Computed values

Rh (space group Fm$\bar{3}$m, cubic), under negative hydrostatic pressure / r2SCAN (remark: run without spin, though a magnetic state lies lower at the highest stress) / stiffness of the softest long-wavelength acoustic mode at 6% mean linear strain 74.4 GPa / stiffness of the softest long-wavelength acoustic mode at 8% mean linear strain 61.9 GPa
Ru (space group P63/mmc), in compression along [10-10], other stresses relaxed / r2SCAN / stiffness of the softest long-wavelength acoustic mode at 8% compressive strain 146.7 GPa / stiffness of the softest long-wavelength acoustic mode at 10% compressive strain 97.2 GPa